{"formula": "Fe8Al3", "sg": "R-3m, #166", "xc": "r2SCAN meta-GGA", "avg. imaginary dielectric constant from band-to-band transitions (800–2500 nm)": 20.1, "average 700–1350 nm optical absorption per particle volume for a small spherical nanoparticle in water [μm² per μm³]": 6.56, "average 400–700 nm optical absorption per particle volume for a small spherical nanoparticle in water [μm² per μm³]": 17.3}
{"formula": "NbMnCo4", "sg": "F-43m, #216", "xc": "r2SCAN meta-GGA", "crystal density [g/cm^3]": 8.57, "energy above the lowest-energy combination of other phases [meV per atom]": 21, "crystal binding energy relative to isolated atoms [eV/atom]": 4.89, "density of states at the Fermi energy [per eV per atom]": 0.86}